Li3Y3ZrO8 (C222) by r2SCAN meta-GGA => density-of-states mass of conduction electrons 0.93 m₀, Nc at 300 K 2.2e+19 cm⁻³, splitting between the lowest and second-lowest conduction bands 0.10 eV, effective mass of holes 3.4 m₀, m*_DOS,h 4.4 m₀, VB effective density of states at 300 K 2.3e+20 cm⁻³
CuCrZrS4 (P2) by r2SCAN meta-GGA => density-of-states mass of conduction electrons 1.6 m₀, Nc at 300 K 4.9e+19 cm⁻³, energy offset of the next same-spin conduction band 0.06 eV, effective mass of holes 1.2 m₀, m*_DOS,h 2.0 m₀, VB effective density of states at 300 K 7.4e+19 cm⁻³
Na4NpO4(OH)3·2H2O (P-1, triclinic) by r2SCAN meta-GGA => density-of-states mass of conduction electrons 44 m₀, Nc at 300 K 7.4e+21 cm⁻³, splitting between the lowest and second-lowest conduction bands 0.00 eV, effective mass of holes 27 m₀, m*_DOS,h 22 m₀, VB effective density of states at 300 K 2.5e+21 cm⁻³
BaSi(AsO4)2 (C2/m) by r2SCAN meta-GGA => density-of-states mass of conduction electrons 0.49 m₀, Nc at 300 K 8.5e+18 cm⁻³, splitting between the lowest and second-lowest conduction bands 1.50 eV, effective mass of holes 2.4 m₀, m*_DOS,h 6.1 m₀, VB effective density of states at 300 K 3.8e+20 cm⁻³
C6H7N3O2 (P21/c) by r2SCAN+rVV10 => density-of-states mass of conduction electrons 12 m₀, Nc at 300 K 1.1e+21 cm⁻³, splitting between the lowest and second-lowest conduction bands 0.00 eV, effective mass of holes 3.7 m₀, m*_DOS,h 5.7 m₀, VB effective density of states at 300 K 3.4e+20 cm⁻³
K3NaFe2O8 (P-3m1, trigonal) by r2SCAN+U => density-of-states mass of conduction electrons 5.6 m₀, Nc at 300 K 3.3e+20 cm⁻³, energy offset of the next same-spin conduction band 0.02 eV, effective mass of holes 13 m₀, m*_DOS,h 12 m₀, VB effective density of states at 300 K 9.9e+20 cm⁻³
AuCm3O6 (P-1, triclinic) by r2SCAN meta-GGA => density-of-states mass of conduction electrons 3.4 m₀, Nc at 300 K 1.6e+20 cm⁻³, energy offset of the next same-spin conduction band 0.35 eV, effective mass of holes 4.6 m₀, m*_DOS,h 5.2 m₀, VB effective density of states at 300 K 3e+20 cm⁻³
cubic CsClO4 (F-43m) by r2SCAN meta-GGA => density-of-states mass of conduction electrons 0.58 m₀, Nc at 300 K 1.1e+19 cm⁻³, splitting between the lowest and second-lowest conduction bands 1.45 eV, effective mass of holes 6.3 m₀, m*_DOS,h 22 m₀, VB effective density of states at 300 K 2.5e+21 cm⁻³
MgAm2VO6 (C2/m, monoclinic) by r2SCAN+U => density-of-states mass of conduction electrons 3.7 m₀, Nc at 300 K 1.8e+20 cm⁻³, energy offset of the next same-spin conduction band 0.06 eV, energy separation to the opposite-spin conduction band minimum 1.50 eV, effective mass of holes 5.0 m₀, m*_DOS,h 5.2 m₀
C6H15N3O7 (P21, monoclinic) by r2SCAN+rVV10 => density-of-states mass of conduction electrons 21 m₀, Nc at 300 K 2.4e+21 cm⁻³, splitting between the lowest and second-lowest conduction bands 0.00 eV, m*_DOS,h 26 m₀, VB effective density of states at 300 K 3.4e+21 cm⁻³, valence-band separation Ev1 − Ev2 0.00 eV
Rb2LiInAs2 (Ibam, orthorhombic) by r2SCAN+rVV10 => density-of-states mass of conduction electrons 0.16 m₀, Nc at 300 K 1.7e+18 cm⁻³, splitting between the lowest and second-lowest conduction bands 0.24 eV, effective mass of holes 0.79 m₀, m*_DOS,h 1.0 m₀, VB effective density of states at 300 K 2.7e+19 cm⁻³
C26H36N2O2 (P-1, triclinic) by r2SCAN+rVV10 => density-of-states mass of conduction electrons 7.2 m₀, Nc at 300 K 4.9e+20 cm⁻³, splitting between the lowest and second-lowest conduction bands 0.06 eV, effective mass of holes 43 m₀, m*_DOS,h 11 m₀, VB effective density of states at 300 K 9.5e+20 cm⁻³
Li2Y2USe6 (C2/m, monoclinic) by r2SCAN+rVV10 => density-of-states mass of conduction electrons 5.8 m₀, Nc at 300 K 3.5e+20 cm⁻³, energy offset of the next same-spin conduction band 0.14 eV, effective mass of holes 24 m₀, m*_DOS,h 14 m₀, VB effective density of states at 300 K 1.3e+21 cm⁻³
C17H14FeO3 (P-1) by r2SCAN+rVV10 => density-of-states mass of conduction electrons 9.8 m₀, Nc at 300 K 7.7e+20 cm⁻³, splitting between the lowest and second-lowest conduction bands 0.16 eV, effective mass of holes 19 m₀, m*_DOS,h 11 m₀, VB effective density of states at 300 K 9.7e+20 cm⁻³
RbPb2CeCl8 (P2/m, monoclinic) by r2SCAN+U => density-of-states mass of conduction electrons 13 m₀, Nc at 300 K 1.1e+21 cm⁻³, energy offset of the next same-spin conduction band 0.00 eV, energy separation to the opposite-spin conduction band minimum 0.48 eV, m*_DOS,h 20 m₀, VB effective density of states at 300 K 2.3e+21 cm⁻³
CaCN2 (Pnma) by r2SCAN meta-GGA => density-of-states mass of conduction electrons 1.7 m₀, Nc at 300 K 5.4e+19 cm⁻³, splitting between the lowest and second-lowest conduction bands 0.00 eV, effective mass of holes 1.4 m₀, m*_DOS,h 3.4 m₀, VB effective density of states at 300 K 1.6e+20 cm⁻³
Mn3CrP6Te2O24 (P1, triclinic) by r2SCAN+U => density-of-states mass of conduction electrons 11 m₀, Nc at 300 K 9.8e+20 cm⁻³, energy offset of the next same-spin conduction band 1.40 eV, energy separation to the opposite-spin conduction band minimum 1.40 eV, effective mass of holes 18 m₀, m*_DOS,h 7.2 m₀
Li2Co(CO3)2·4H2O (C2/c) by r2SCAN+U+rVV10 => density-of-states mass of conduction electrons 31 m₀, Nc at 300 K 4.3e+21 cm⁻³, energy offset of the next same-spin conduction band 0.00 eV, effective mass of holes 18 m₀, m*_DOS,h 12 m₀, VB effective density of states at 300 K 1e+21 cm⁻³
palladium difluoride (PdF2) (P3121, trigonal) by r2SCAN meta-GGA => density-of-states mass of conduction electrons 6.9 m₀, Nc at 300 K 4.5e+20 cm⁻³, splitting between the lowest and second-lowest conduction bands 0.74 eV, effective mass of holes 4.9 m₀, m*_DOS,h 9.6 m₀, VB effective density of states at 300 K 7.4e+20 cm⁻³
Cs2KGdAt6 (Fm-3m, cubic) by r2SCAN+rVV10 => density-of-states mass of conduction electrons 23 m₀, Nc at 300 K 2.8e+21 cm⁻³, energy offset of the next same-spin conduction band 0.04 eV, energy separation to the opposite-spin conduction band minimum 0.70 eV, effective mass of holes 1.3 m₀, m*_DOS,h 4.8 m₀
Mg3AsN (P4/mbm, tetragonal) by r2SCAN meta-GGA => density-of-states mass of conduction electrons 0.64 m₀, Nc at 300 K 1.3e+19 cm⁻³, splitting between the lowest and second-lowest conduction bands 0.00 eV, effective mass of holes 0.56 m₀, m*_DOS,h 0.97 m₀, VB effective density of states at 300 K 2.4e+19 cm⁻³
BaCd(SeO3)2 (Pnma, orthorhombic) by r2SCAN meta-GGA => density-of-states mass of conduction electrons 3.8 m₀, Nc at 300 K 1.8e+20 cm⁻³, splitting between the lowest and second-lowest conduction bands 0.00 eV, effective mass of holes 2.7 m₀, m*_DOS,h 6.7 m₀, VB effective density of states at 300 K 4.4e+20 cm⁻³
Sr3Si2P4 (C2/c) by r2SCAN+rVV10 => density-of-states mass of conduction electrons 0.60 m₀, Nc at 300 K 1.2e+19 cm⁻³, splitting between the lowest and second-lowest conduction bands 1.06 eV, effective mass of holes 1.5 m₀, m*_DOS,h 2.7 m₀, VB effective density of states at 300 K 1.1e+20 cm⁻³
Rb2PtTeS (Imm2, orthorhombic) by r2SCAN+rVV10 => density-of-states mass of conduction electrons 2.3 m₀, Nc at 300 K 8.8e+19 cm⁻³, splitting between the lowest and second-lowest conduction bands 1.92 eV, effective mass of holes 1.1 m₀, m*_DOS,h 3.5 m₀, VB effective density of states at 300 K 1.7e+20 cm⁻³